Computed values

Formula & Space group & Case & Functional & Remark & Result \\
\hline
TiN & P63/mmc & +2% uniaxial strain along [11-20] & PBE & - & mean density of states in a window of roughly ±0.2 eV centred on E$_F$ 0.542 states/eV per atom \\
NiCuIn & P3m1 & - & LDA & - & mean density of states in a window of roughly ±0.2 eV centred on E$_F$ 0.448 states/eV per atom \\
PbSiPAs & R3m & - & r2SCAN+rVV10 & doubtful & mean density of states in a window of roughly ±0.2 eV centred on E$_F$ 0.287 states/eV per atom \\
Ag$_3$CdNiSe$_4$ & P$\bar{4}$3m & uniaxial [001] strain of +1%, laterally clamped & PBE & - & mean density of states in a window of roughly ±0.2 eV centred on E$_F$ 0.704 states/eV per atom; spin polarisation of the electronic states near the Fermi level 7.76 %; largest local magnetic moment (spin contribution) 0.675 Bohr magnetons; strain energy per atom 0.274 meV per atom; uniaxial stress σ (positive in tension) 0.469 GPa \\
La$_6$CdInC$_2$ & P4/mmm & under biaxial strain of +2.4% in the (110) plane & LAK & - & mean density of states in a window of roughly ±0.2 eV centred on E$_F$ 0.792 states/eV per atom \\
MoIr & R$\bar{3}$m & +4.5% (0001) biaxial strain, out-of-plane dimension fixed & r2SCAN & - & mean density of states in a window of roughly ±0.2 eV centred on E$_F$ 0.841 states/eV per atom; average band velocity magnitude at E$_F$ 6.004 10⁵ m/s; strain energy per atom 127.5 meV per atom; half-trace of the in-plane stress tensor (compression negative) 27.32 GPa \\
hcp Rh & P63/mmc & - & revPBE & - & mean density of states in a window of roughly ±0.2 eV centred on E$_F$ 1.761 states/eV per atom; average band velocity magnitude at E$_F$ 3.832 10⁵ m/s \\
CoNiSi$_2$ & Pmc2$_1$ & under biaxial strain of +3% in the (010) plane & RPBE & - & mean density of states in a window of roughly ±0.2 eV centred on E$_F$ 0.360 states/eV per atom \\
MnCoPd$_2$ & Pmmm & +2.4% (100) biaxial strain, out-of-plane dimension fixed & PBE & - & mean density of states in a window of roughly ±0.2 eV centred on E$_F$ 0.874 states/eV per atom; average band velocity magnitude at E$_F$ 3.015 10⁵ m/s; spin polarisation of the electronic states near the Fermi level -65.79 %; largest local magnetic moment (spin contribution) 3.814 Bohr magnetons; strain energy per atom 17.09 meV per atom; half-trace of the in-plane stress tensor (compression negative) 7.650 GPa \\
Ta$_2$N & I4$_1$/amd & - & LDA & - & mean density of states in a window of roughly ±0.2 eV centred on E$_F$ 0.390 states/eV per atom \\
PdSi & P4/nmm & - & PBE & - & mean density of states in a window of roughly ±0.2 eV centred on E$_F$ 0.257 states/eV per atom; average band velocity magnitude at E$_F$ 6.995 10⁵ m/s \\
ZrBr & R-3m & - & PBE+D3(BJ) & doubtful & mean density of states in a window of roughly ±0.2 eV centred on E$_F$ 0.200 states/eV per atom \\